compound, space group, functional, cell volume per atom [Å³ per atom]
Bi12NiTa3O28, P1, HSEsol, 14.1